| compound | space group | case | method | result |
|---|---|---|---|---|
| hexagonal ordered In0.5Ga0.5S | P-6m2, #187 | - | PBE+D3(BJ) | lattice constant a 3.729 Å; lattice constant c 15.78 Å |
| tetragonal titanium nitride Ti8N5 | P-4m2, #115 | F_N (site 2 of 4), sublattice concentration 1/10 | r²SCAN | lattice constant a 4.213 Å; lattice constant c 8.586 Å; mean distance from the doped site to its 6 nearest neighbours 2.213 Å; change in volume per atom 1.116 % |